{"formula": "CaAgAs", "sg": "P6₃/mmc", "xc": "PBEsol", "remark": "without LO-TO splitting", "highest optical phonon frequency at Γ [cm^-1]": 230}